Formula; Case; Method; Remark; Result
isolated neutral Mn–Rb atom pair; lowest electronic state found, spin-unrestricted; scalar-relativistic ωB97M-V; unlike r2SCAN's; "net number of unpaired spins at a separation of 0.35 Å 2; net number of unpaired spins at a separation of 1.4 Å 2; net number of unpaired spins at a separation of 3 Å 6"
isolated neutral Ar–As atom pair; lowest electronic state found, spin-unrestricted; scalar-relativistic Hartree-Fock; unlike r2SCAN's; net number of unpaired spins at a separation of 0.3 Å 1
isolated neutral F–Ca atom pair; lowest electronic state found, spin-unrestricted; scalar-relativistic r2SCAN; -; "net number of unpaired spins at a separation of 0.125 Å 1; net number of unpaired spins at a separation of 0.15 Å 1; net number of unpaired spins at a separation of 0.2 Å 1; net number of unpaired spins at a separation of 0.25 Å 1; net number of unpaired spins at a separation of 0.3 Å 1; net number of unpaired spins at a separation of 0.35 Å 1"
isolated neutral N–Te atom pair; lowest electronic state found, spin-unrestricted; scalar-relativistic ωB97M-V; unlike r2SCAN's; net number of unpaired spins at a separation of 1 Å 1
isolated neutral Be–Ba atom pair; lowest electronic state found, spin-unrestricted; scalar-relativistic r2SCAN; -; "net number of unpaired spins at a separation of 1 Å 2; net number of unpaired spins at a separation of 1.1 Å 2; net number of unpaired spins at a separation of 1.2 Å 2; net number of unpaired spins at a separation of 1.3 Å 2; net number of unpaired spins at a separation of 1.4 Å 2; net number of unpaired spins at a separation of 1.8 Å 2"
pair of neutral Fe atoms in vacuum; lowest electronic state found, spin-unrestricted; scalar-relativistic CCSD(T); "less sure, as one determinant describes the pair poorly; unlike r2SCAN's"; net number of unpaired spins at a separation of 1.8 Å 8
isolated neutral C–Kr atom pair; lowest electronic state found, spin-unrestricted; scalar-relativistic MP2; unlike r2SCAN's; "net number of unpaired spins at a separation of 0.3 Å 0.00; net number of unpaired spins at a separation of 0.45 Å 0.00; net number of unpaired spins at a separation of 0.5 Å 0.00"
isolated neutral N–S atom pair; lowest electronic state found, spin-unrestricted; scalar-relativistic Hartree-Fock; unlike r2SCAN's; "net number of unpaired spins at a separation of 0.2 Å 3; net number of unpaired spins at a separation of 0.6 Å 3"
isolated neutral Sb–La atom pair; lowest electronic state found, spin-unrestricted; scalar-relativistic PBE0; unlike r2SCAN's; net number of unpaired spins at a separation of 0.6 Å 4
isolated neutral C–S atom pair; lowest electronic state found, spin-unrestricted; scalar-relativistic r2SCAN; -; "net number of unpaired spins at a separation of 0.35 Å 2; net number of unpaired spins at a separation of 0.4 Å 2; net number of unpaired spins at a separation of 0.45 Å 2; net number of unpaired spins at a separation of 0.5 Å 2; net number of unpaired spins at a separation of 0.6 Å 2; net number of unpaired spins at a separation of 0.7 Å 2"
isolated neutral Ti–Cu atom pair; lowest electronic state found, spin-unrestricted; scalar-relativistic r2SCAN; -; "net number of unpaired spins at a separation of 0.5 Å 1; net number of unpaired spins at a separation of 0.6 Å 3; net number of unpaired spins at a separation of 0.7 Å 3; net number of unpaired spins at a separation of 0.8 Å 3; net number of unpaired spins at a separation of 0.9 Å 3; net number of unpaired spins at a separation of 1 Å 3"
isolated neutral Pd–Hf atom pair; lowest electronic state found, spin-unrestricted; scalar-relativistic r2SCAN; -; "net number of unpaired spins at a separation of 0.35 Å 0.00; net number of unpaired spins at a separation of 0.45 Å 4; net number of unpaired spins at a separation of 0.5 Å 4; net number of unpaired spins at a separation of 0.6 Å 4; net number of unpaired spins at a separation of 0.7 Å 4; net number of unpaired spins at a separation of 0.8 Å 2"
isolated neutral P–Tc atom pair; lowest electronic state found, spin-unrestricted; scalar-relativistic r2SCAN; -; "net number of unpaired spins at a separation of 1.8 Å 2; net number of unpaired spins at a separation of 2 Å 4"
isolated neutral As–Nb atom pair; lowest electronic state found, spin-unrestricted; scalar-relativistic MP2; unlike r2SCAN's; "net number of unpaired spins at a separation of 1.1 Å 0.00; net number of unpaired spins at a separation of 1.2 Å 0.00; net number of unpaired spins at a separation of 1.8 Å 0.00; net number of unpaired spins at a separation of 2 Å 0.00; net number of unpaired spins at a separation of 2.2 Å 0.00"
isolated neutral Cl–Tl atom pair; lowest electronic state found, spin-unrestricted; scalar-relativistic r2SCAN; -; "net number of unpaired spins at a separation of 1.3 Å 0.00; net number of unpaired spins at a separation of 1.4 Å 0.00; net number of unpaired spins at a separation of 1.5 Å 0.00; net number of unpaired spins at a separation of 1.6 Å 0.00; net number of unpaired spins at a separation of 1.8 Å 0.00; net number of unpaired spins at a separation of 2 Å 0.00"
isolated neutral Zn–Sr atom pair; lowest electronic state found, spin-unrestricted; scalar-relativistic r2SCAN; -; "net number of unpaired spins at a separation of 2 Å 2; net number of unpaired spins at a separation of 2.2 Å 2; net number of unpaired spins at a separation of 2.4 Å 2; net number of unpaired spins at a separation of 2.6 Å 2; net number of unpaired spins at a separation of 2.8 Å 0.00; net number of unpaired spins at a separation of 3 Å 0.00"
isolated neutral S–Ca atom pair; lowest electronic state found, spin-unrestricted; scalar-relativistic r2SCAN; -; "net number of unpaired spins at a separation of 1.8 Å 0.00; net number of unpaired spins at a separation of 2 Å 0.00"
isolated neutral Cu–Cs atom pair; lowest electronic state found, spin-unrestricted; scalar-relativistic LDA; unlike r2SCAN's; net number of unpaired spins at a separation of 0.6 Å 2
isolated neutral Ag–Ba atom pair; lowest electronic state found, spin-unrestricted; scalar-relativistic r2SCAN; -; "net number of unpaired spins at a separation of 0.35 Å 1; net number of unpaired spins at a separation of 0.4 Å 1; net number of unpaired spins at a separation of 0.45 Å 1; net number of unpaired spins at a separation of 0.5 Å 3; net number of unpaired spins at a separation of 0.7 Å 3; net number of unpaired spins at a separation of 0.8 Å 3"
isolated neutral He–S atom pair; lowest electronic state found, spin-unrestricted; scalar-relativistic Hartree-Fock; unlike r2SCAN's; net number of unpaired spins at a separation of 1.6 Å 2
isolated neutral Si–Mo atom pair; lowest electronic state found, spin-unrestricted; scalar-relativistic LDA; unlike r2SCAN's; "net number of unpaired spins at a separation of 1.4 Å 2; net number of unpaired spins at a separation of 1.5 Å 2; net number of unpaired spins at a separation of 1.6 Å 2; net number of unpaired spins at a separation of 1.8 Å 2; net number of unpaired spins at a separation of 2 Å 2"
an isolated pair of neutral H and La atoms; lowest electronic state found, spin-unrestricted; scalar-relativistic CCSD(T); unlike r2SCAN's; "net number of unpaired spins at a separation of 0.05 Å 4; net number of unpaired spins at a separation of 0.07 Å 4; net number of unpaired spins at a separation of 1.4 Å 0.00; net number of unpaired spins at a separation of 1.5 Å 0.00; net number of unpaired spins at a separation of 1.6 Å 0.00"
an isolated pair of neutral Cr and In atoms; lowest electronic state found, spin-unrestricted; scalar-relativistic r2SCAN; spin-contaminated, so the true ground state's may differ; "net number of unpaired spins at a separation of 2 Å 5; net number of unpaired spins at a separation of 2.2 Å 5"
isolated neutral Mg–Fe atom pair; lowest electronic state found, spin-unrestricted; scalar-relativistic ωB97M-V; unlike r2SCAN's; net number of unpaired spins at a separation of 1 Å 0.00
isolated neutral Cr–Bi atom pair; lowest electronic state found, spin-unrestricted; scalar-relativistic PBE0; unlike r2SCAN's; net number of unpaired spins at a separation of 1.6 Å 3
isolated neutral As–Mo atom pair; lowest electronic state found, spin-unrestricted; scalar-relativistic Hartree-Fock; unlike r2SCAN's; "net number of unpaired spins at a separation of 0.35 Å 3; net number of unpaired spins at a separation of 0.4 Å 3; net number of unpaired spins at a separation of 1.2 Å 3; net number of unpaired spins at a separation of 1.3 Å 5"
isolated neutral Li–O atom pair; lowest electronic state found, spin-unrestricted; scalar-relativistic r2SCAN; -; "net number of unpaired spins at a separation of 0.05 Å 1; net number of unpaired spins at a separation of 0.07 Å 1; net number of unpaired spins at a separation of 0.1 Å 1; net number of unpaired spins at a separation of 0.125 Å 1; net number of unpaired spins at a separation of 0.15 Å 1; net number of unpaired spins at a separation of 0.2 Å 1"
isolated neutral C–Ta atom pair; lowest electronic state found, spin-unrestricted; scalar-relativistic r2SCAN; -; "net number of unpaired spins at a separation of 0.2 Å 1; net number of unpaired spins at a separation of 0.25 Å 1; net number of unpaired spins at a separation of 0.3 Å 1; net number of unpaired spins at a separation of 0.35 Å 1; net number of unpaired spins at a separation of 0.4 Å 1; net number of unpaired spins at a separation of 0.45 Å 1"
isolated neutral Sb–Re atom pair; lowest electronic state found, spin-unrestricted; scalar-relativistic MP2; unlike r2SCAN's; "net number of unpaired spins at a separation of 0.45 Å 2; net number of unpaired spins at a separation of 2 Å 0.00; net number of unpaired spins at a separation of 2.2 Å 0.00"
isolated neutral S–Nb atom pair; lowest electronic state found, spin-unrestricted; scalar-relativistic ωB97M-V; unlike r2SCAN's; "net number of unpaired spins at a separation of 0.25 Å 1; net number of unpaired spins at a separation of 0.3 Å 1; net number of unpaired spins at a separation of 0.35 Å 1; net number of unpaired spins at a separation of 1.2 Å 3"
an isolated pair of neutral Se and Rb atoms; lowest electronic state found, spin-unrestricted; scalar-relativistic CCSD(T); unlike r2SCAN's; net number of unpaired spins at a separation of 0.4 Å 1
isolated neutral Ti–V atom pair; lowest electronic state found, spin-unrestricted; scalar-relativistic r2SCAN; spin-contaminated, so the true ground state's may differ; net number of unpaired spins at a separation of 1.4 Å 1